Calculated properties

## BaLi₂SiTe₄ (I4̄2m, No. 121)
GGA-PBEsol results
atomic volume: 30 A^3/atom

## SrRhCoSn2 (P4/nmm)
r²SCAN results
atomic volume: 21 A^3/atom

## CoPdTiZr, slab cut parallel to the (110) plane, ~8 Å thick, indexed on the ordered crystal's axes, outermost Co replaced by Ni
GGA-PBEsol results
E_vac − EF: 3.9 eV

## LaAu6Si2 (P4/mmm)
BEEF-vdW results
density of states within about 0.4 eV of the Fermi energy: 0.378 states/eV per atom